When AlO(OH) → AlO + OH (gas phase) is calculated with r2SCAN-D4//ωB97X-D3(BJ) (remark: not checked against measurements), the BDE at 0 K is 4.61 eV.

When the unimolecular decomposition of SnCl4(NH3)(g) to SnCl3(NH3)(g) and Cl(g) is calculated with B2GP-PLYP-D3(BJ)//ωB97X-D3(BJ) (remark: not checked against measurements), the BDE at 0 K is 3.34 eV.

When the gas-phase dissociation AlH(SiMe3) → AlH + SiMe3 is calculated with B2GP-PLYP-D3(BJ)//ωB97X-D3(BJ) (remark: not checked against measurements), the BDE at 0 K is 1.54 eV.

We ran PBE0-D3(BJ)//ωB97X-D3(BJ) on the gas-phase dissociation GeCl2(OMe) → GeCl(OMe) + Cl (remark: not checked against measurements) and found that its BDE at 0 K is 1.94 eV.

We ran CCSD(T)//ωB97X-D3(BJ) on the gas-phase dissociation SbFCl → SbF + Cl (remark: not checked against measurements) and found that its BDE at 0 K is 3.26 eV.

We ran B2GP-PLYP-D3(BJ)//ωB97X-D3(BJ) on the unimolecular decomposition of BiI2(g) to BiI(g) and I(g) (remark: not checked against measurements) and found that its BDE at 0 K is 1.76 eV.

We ran ωB97M-V//ωB97X-D3(BJ) on Ga(SiH3)2 → Ga(SiH3) + SiH3 (gas phase) (remark: not checked against measurements) and found that its BDE at 0 K is 1.43 eV.

We ran B2GP-PLYP-D3(BJ)//ωB97X-D3(BJ) on the gas-phase dissociation Mo(NtBu)(NH2)2 → Mo(NtBu)(NH2) + NH2 (remark: not checked against measurements; a ground state's spin is unsure) and found that its BDE at 0 K is 3.64 eV.

When the gas-phase dissociation GaCl2(NMe2) → GaCl(NMe2) + Cl is calculated with CCSD(T)//ωB97X-D3(BJ) (remark: not checked against measurements), the BDE at 0 K is 4.39 eV.

When the unimolecular decomposition of AlFBr(g) to AlBr(g) and F(g) is calculated with ωB97M-V//ωB97X-D3(BJ) (remark: not checked against measurements), the BDE at 0 K is 4.46 eV.

When HfF(NH3) → HfF + NH3 (gas phase) is calculated with CCSD(T)//ωB97X-D3(BJ) (remark: not checked against measurements), the BDE at 0 K is 0.86 eV.

When the gas-phase dissociation TaFCl2 → TaCl2 + F is calculated with r2SCAN-D4//ωB97X-D3(BJ) (remark: not checked against measurements; a ground state's spin is unsure), the BDE at 0 K is 6.48 eV.

When the gas-phase dissociation B(CH2SiMe3)Cl2 → B(CH2SiMe3)Cl + Cl is calculated with PBE0-D3(BJ)//ωB97X-D3(BJ) (remark: not checked against measurements), the BDE at 0 K is 5.15 eV.

When the gas-phase dissociation (COF)2 → CFCFO + O (parent molecule: oxalyl fluoride) is calculated with r2SCAN-D4//ωB97X-D3(BJ) (remark: not checked against measurements; a ground state's spin is unsure), the BDE at 0 K is 7.86 eV.

We ran PBE0-D3(BJ)//ωB97X-D3(BJ) on the gas-phase dissociation InEt(hmds) → InEt + hmds (hmds: bis(trimethylsilyl)amido) (remark: not checked against measurements) and found that its BDE at 0 K is 2.08 eV.

We ran CCSD(T)//ωB97X-D3(BJ) on the gas-phase dissociation NHtBu → NtBu + H (parent molecule: tert-butylaminyl radical) (remark: not checked against measurements) and found that its BDE at 0 K is 3.64 eV.

We ran r2SCAN-D4//ωB97X-D3(BJ) on the gas-phase dissociation AlMeEt → AlMe + C2H5 (remark: not checked against measurements) and found that its BDE at 0 K is 1.73 eV.

When the gas-phase dissociation W(CO)5(NCMe) → W(CO)4(NCMe) + CO (NCMe: acetonitrile) is calculated with r2SCAN-D4//ωB97X-D3(BJ) (remark: not checked against measurements), the BDE at 0 K is 1.95 eV.

We ran PBE0-D3(BJ)//ωB97X-D3(BJ) on the gas-phase dissociation SnH3(tBu) → SnH3 + tBu (remark: not checked against measurements) and found that its BDE at 0 K is 2.34 eV.

We ran B2GP-PLYP-D3(BJ)//ωB97X-D3(BJ) on the unimolecular decomposition of CF3SF5(g) to SF5CF2(g) and F(g) (parent molecule: trifluoromethylsulfur pentafluoride) (remark: not checked against measurements) and found that its BDE at 0 K is 5.12 eV.

When the gas-phase dissociation SiH3(StBu) → SiH2(StBu) + H is calculated with PBE0-D3(BJ)//ωB97X-D3(BJ) (remark: not checked against measurements), the BDE at 0 K is 3.56 eV.

When Si2HCl5 → SiCl3 + SiHCl2 (gas phase) (parent molecule: pentachlorodisilane) is calculated with CCSD(T)//ωB97X-D3(BJ) (remark: not checked against measurements), the BDE at 0 K is 3.32 eV.

When the CF2CHCF2 + F dissociation channel of the isolated CF3CH=CF2 molecule (parent molecule: 1,1,3,3,3-pentafluoropropene) is calculated with PBE0-D3(BJ)//ωB97X-D3(BJ) (remark: not checked against measurements), the BDE at 0 K is 4.79 eV.

When the unimolecular decomposition of TaOCl(g) to TaO(g) and Cl(g) is calculated with r2SCAN-D4//ωB97X-D3(BJ) (remark: not checked against measurements; a ground state's spin is unsure; lacks the spin-orbit correction), the BDE at 0 K is 4.80 eV.